Within r2SCAN with HSE06 band edges, a missing Al atom in AlCOSc [P6_3mc] (at the allowed chemical potentials that minimize its formation energy) (remark: further charges may be stable) is found to have an E_form (E_F at midgap) of 5.14 eV.
Within r2SCAN+rVV10 with HSE06 band edges, substitutional K on the Ba site in BaCuScSeTe2 [Cmcm] (at the allowed chemical potentials that minimize its formation energy) is found to have a formation energy E_f of the defect with charge 0 for a Fermi level at the top of the valence band of 0.40 eV and a formation energy E_f of the defect with charge -1 for a Fermi level at the top of the valence band of 0.41 eV.